3C-carborundum, pair made of Si-site B and Si-site B, 3C polytype, charge -1, spin 1/2, about Cs symmetry, nucleus: Si with 4 C at 1.87 to 1.90 Å, 1.87 Å from the atom with the most spin, mean of 2 alike / HSE (remark: the isotropic part lacks core polarization) / smallest-magnitude principal value of the ²⁹Si hyperfine tensor: 26.3 MHz / ²⁹Si hyperfine parameter A_2 (principal values ordered by magnitude): 27.9 MHz / ²⁹Si principal hyperfine coupling constant of largest magnitude: 30.1 MHz